Experiment gives CsCl (Pm-3m) a formation enthalpy of -433.3 kJ/mol (298 K). r²SCAN+D3(BJ) predicts that rock-salt cesium chloride (remark: doubtful: it includes the strain energy of another functional's geometry) has a formation energy from the elements of -2.30 eV/atom.
Measurements on Sb2S3 (Pnma) find a formation enthalpy of -0.2939 eV/atom (298 K). PBE+D3(BJ) predicts that orthorhombic Sb$_2$S$_3$ (antimony(III) sulfide) (space group Pnma, #62) has a formation energy from the elements of -0.38 eV/atom.
PET-OMAD-S (machine-learned potential) gives tetragonal CsPbICl$_2$ (space group P4/mmm, #123) a formation energy from the elements of -1.39 eV/atom.
DFT-PBE predicts that a freestanding sheet of SiP (silicon phosphide) has a formation energy from the elements of -0.17 eV/atom.
SevenNet-l3i5+D3(BJ) (machine-learned potential) gives Bi4SnGe3O14 (space group R-3m) a formation energy from the elements of -1.55 eV/atom.
DFT-PBEsol predicts that a freestanding sheet of GaBiSb$_6$Se$_4$Te$_8$ has a formation energy from the elements of -0.16 eV/atom.
DFT (LDA) predicts that cubic Rb$_2$BiAsO$_6$ (space group Fm-3m, #225) has a formation energy from the elements of -1.23 eV/atom.
PBE+D3(BJ) gives orthorhombic Cu$_2$WS$_2$Se$_2$ (space group Fmm2, #42) a formation energy from the elements of -0.35 eV/atom.
SevenNet-l3i5 (machine-learned potential) predicts that orthorhombic Li$_2$GaInO$_4$ (space group C222$_1$, #20) has a formation energy from the elements of -1.85 eV/atom.
DFT (LDA) gives WGeSi (space group I4mm) (remark: doubtful: it includes the strain energy of another functional's geometry) a formation energy from the elements of -0.20 eV/atom.
optB86b-vdW gives monoclinic Ti$_3$IrSi$_4$ (space group Pm, #6) (remark: doubtful: it includes the strain energy of another functional's geometry) a formation energy from the elements of -0.62 eV/atom.
PBE+D3(BJ) predicts that SnPtSe4 (space group C2/m) has a formation energy from the elements of -0.37 eV/atom.
r²SCAN+D3(BJ) predicts that a freestanding sheet of rhombohedral PbSiAs$_2$ (space group R3m, #160) (1 layer) (remark: doubtful: it includes the strain energy of another functional's geometry) has a formation energy from the elements of 0.10 eV/atom.
DFT (LDA) gives Mn2Fe3Co3 (space group R-3m) (remark: doubtful: it includes the strain energy of another functional's geometry) a formation energy from the elements of 0.11 eV/atom.
MACE-MPA-0 (machine-learned potential) gives Co3Cu3Cd2N2 (space group P-4m2) a formation energy from the elements of 0.19 eV/atom.
DFT-PBE gives V2NbBC2 (space group P3m1) a formation energy from the elements of -0.47 eV/atom.